Calculated properties

With PBE+D3(BJ), we obtain for a (0001)-oriented hexagonal Ga3NO3 surface (P63/m) (7.8 Å thick film) an ionization potential of 5.32 eV.
With PBEsol, we obtain for a (010)-oriented wolframite-type ScTaO4 surface (5.7 Å thick film) an ionization potential of 7.26 eV.
Calculations on a (100)-oriented tetragonal SrZnNF surface (P4/nmm) (3.7 Å thick film) with r2SCAN yield an ionization potential of 3.05 eV.
Experimentally, CdS (phase not stated) has an ionisation energy of 6.7 eV (single crystal, (110) face, 1x1 surface). Calculations on a (110)-oriented zinc-blende CdS surface (F-43m) (18.6 Å thick film) with PBEsol yield an ionization potential of 5.98 eV.
With PBEsol, we obtain for the (11-20) surface of Ba2ScTaS6 (R-3) (14.1 Å film) an ionization potential of 5.90 eV.
With PBEsol, we obtain for a 2D slab of ordered GeSe0.75S0.25 an ionization potential of 4.65 eV.
With PBE0@PBE, we obtain for the (100) surface of In2GaN3 (Cmc21) (5.2 Å film) an ionization potential of 6.12 eV.
With HSE06@PBE, we obtain for a (010)-oriented monoclinic MgCdZnO3 surface (Cm) (10.0 Å thick film) an ionization potential of 7.09 eV.
With PBE, we obtain for the (111) face of gray tin (Sn) (15.1 Å thick hydrogen-passivated film) an ionization potential of 4.32 eV.
Calculations on a (10-10)-oriented hexagonal Cd3Se2Te surface (P63mc) (3.8 Å thick film) with HSE06@PBE yield an ionization potential of 5.83 eV.
With PBEsol, we obtain for a (11-20)-oriented trigonal In2AlSb3 surface (P3m1) (9.1 Å thick film) an ionization potential of 4.70 eV.
With PBE+rVV10L, we obtain for a sheet of SnBiSbTe4 (R3m) (1 layer) (remark: doubtful) an ionization potential of 4.99 eV.